First-principles data

(10-10) GaCu₃Ca₂ surface (space group P6₃/mmc, hexagonal), 13.8 Å thick | HSE06 hybrid DFT | calculated band gap 0.00 eV
strontium orthogermanate (space group Fddd, orthorhombic) | HSE06 hybrid DFT | calculated band gap 5.23 eV
(001) beta-Cu₄Ti surface, 19.2 Å thick | EAM (force field) | surface energy 1.64 J/m2
(11-20) InCuAgAu surface (space group P3m1, trigonal), 8.9 Å thick | SevenNet-0 (machine-learned potential) | surface energy 0.46 J/m2
SnCdRb₂Cl₆ (space group R-3, rhombohedral) | rVV10 (remark: without LO-TO splitting) | top optical phonon 258 cm-1
La9Ga4 (space group I4/m), (101) surface, 4.7 Å film | GGA-PBEsol | surface energy 0.97 J/m2
SnCaNa₂Br₆ (space group R3, rhombohedral) | r2SCAN meta-GGA | lattice constant a 7.413 Å | lattice constant c 20.05 Å
TiTa2Si2 (space group P4/mbm), Ge substituting for Si, 1 in 12 | v2-sregTM | density of states within about 0.4 eV of the Fermi level 0.349 states/eV per atom
Mo₅W₂ (space group I4/mmm, tetragonal) | r2SCAN meta-GGA | lattice constant a 3.156 Å | lattice constant c 22.09 Å | density 12.79 g/cm³ | mean distance to the nearest neighbour 2.732 Å | shortest distance between two atoms 2.730 Å
SbAs₃Se₆ (space group Pmc2₁, orthorhombic) | DD-RSH-CAM | calculated band gap 0.86 eV
zircon-type ZrSiO₄, nickel incorporated on the zirconium sublattice (Ni_Zr), 1/6 substitution | GGA-PBEsol (remark: doubtful: the moment doesn't fit the electron count, so bands are partly filled on this k-mesh) | net spin moment of the cell 3.11 μB | largest spin moment on one atom 1.577 μB
PbGeSn₄S₄TeSe (space group Cm, monoclinic) | GGA-PBEsol | hole mass (harmonic mean over directions) 0.245 m_e
La8Bi3Te4Se (space group R-3m), S substituting for Te (site 2 of 2), 1 in 8 | GGA-PBEsol | density of states within about 0.4 eV of the Fermi level 0.537 states/eV per atom
VAgK₂Cl₆ (space group P-3m1, trigonal) | GGA-PBEsol | calculated band gap 0.00 eV
Mg₂STe (space group R3m, rhombohedral), neutral magnesium vacancy defect (v_Mg) (next to 3 S and 1 Te), supercell size: 64 atoms | r2SCAN meta-GGA | mean outward shift of the defect site's first shell of neighbours 0.158 Å | largest shift of a host atom 0.326 Å
(100) Zn₄MgSe₅ surface (space group I-4, tetragonal), 13.5 Å thick | GGA-PBEsol | calculated smallest direct gap 1.246 eV
Cd₂SrN₂ (space group P-3m1, trigonal) | N12 | volume 16.4 Å³/atom
Hg₂Cd₂MgTe₅ (space group Cm, monoclinic), gold incorporated on the mercury sublattice (Au_Hg) (site 1 of 2), 1/6 substitution | HSE06 hybrid DFT | substitution energy 1.24 eV
Ag5Cu (space group P-3m1), (11-20) surface, 8.5 Å film | HSE12s (remark: doubtful) | density of states within about 0.2 eV of the Fermi level 0.176 states/eV per atom
Ta₂Te₂Se, neutral tellurium vacancy defect (v_Te) (site 1 of 2) in a sheet, 30-atom host supercell, chemical potentials taken from the elemental phases | HSE06 hybrid DFT (remark: doubtful: it includes the strain energy of another functional's geometry) | defect formation energy 2.65 eV
NiPt₆W (space group P4/mmm, tetragonal), neutral interstitial hydrogen (Hᵢ), supercell size: 32 atoms | GGA-PBEsol | density of states within about 0.4 eV of the Fermi level 1.011 states/eV per atom | spin polarisation near the Fermi level -15.00 % | net spin moment of the cell 2.651 μB | largest spin moment on one atom 0.484 μB
LiO2Cl (space group P42/ncm), sheet, 1 layer | r2SCAN meta-GGA | mean electron mass 1.18 m_e
InCu₂Pt₃ (space group Cmmm, orthorhombic) | PET-OMat-S (machine-learned potential) | bulk modulus 175 GPa
(100) PtFe₂Ta surface (space group I-4m2, tetragonal), 5.6 Å thick | optB88-vdW | work function 4.38 eV
YLuO3 (space group R3c), neutral Y-on-Lu antisite, 30-atom cell, from the pure elements | GGA-PBEsol | defect formation energy -0.05 eV
BaSiGe (space group Amm2) | r2SCAN meta-GGA | volume 27.2 Å³/atom
Ni₇Nb (space group P-6m2, hexagonal) | r2SCAN+SOC (remark: doubtful: the average over energy may be far from the value at the Fermi level itself, and can even change the other way) | density of states within about 0.4 eV of the Fermi level 1.395 states/eV per atom
Ir3Rh, (111) film, about 9 Å thick, with Fe for the outermost Rh | r2SCAN meta-GGA (remark: doubtful) | work function 5.38 eV
HgAsP (space group R3m, rhombohedral) | v2-sregTM (remark: doubtful: the gap is so narrow that the bands may be crossed or inverted) | calculated smallest direct gap 1.107 eV
Sc3InN2 (space group P63/mmc), C substituting for N, 1 in 12 | GGA-PBEsol (remark: doubtful) | density of states within about 0.4 eV of the Fermi level 0.357 states/eV per atom
CoRu₂ (space group P-6m2, hexagonal) | r2SCAN+rVV10 | net moment 0.54 μB/atom
MgRhSi2 (space group Cmcm), (010) surface, 8.9 Å film | r2SCAN+D3(BJ)-ATM | work function 3.55 eV